Computed values

crystal	system	method	remark	dTS(H–O) of the bond formed in the reaction [Å]	dTS(Al–C) of the bond formed in the reaction [Å]	C–H separation at the saddle point for the bond that breaks [Å]	minimum possible magnitude of the transition state's imaginary frequency [1/cm]
a-Al₂O₃ slab with 7.2 surface OH per nm²	reaction OH* + BuCCH → C6H9* + H2O (BuCCH = 1-hexyne), in-plane cell area 1.11 nm²	r²SCAN+rVV10	one patch of a glass that a learned potential made; the slab has a lower form	1.12	2.65	1.47	184